intermetallic LaPdZn (Pnma, #62), under uniaxial strain of +2% in the [001] direction | r2SCAN | density of states N(E) averaged over approximately EF ± 0.4 eV 0.611 states/eV per atom | strain energy Es 0.571 meV/atom | uniaxial stress σ (positive in tension) 0.573 GPa
Ta2ZnC (tantalum zinc carbide) (R-3m, #166), lattice parameters set to Mo2ZnC values | PBEsol | Debye characteristic temperature from elastic data 412.8 K